| crystal | symmetry | functional | calculated smallest direct gap [eV] |
|---|---|---|---|
| ordered Zn<sub>0.8</sub>Hg<sub>0.2</sub>Se<sub>0.2</sub>Te<sub>0.8</sub> | #82 | HSE06 hybrid DFT | 1.631 |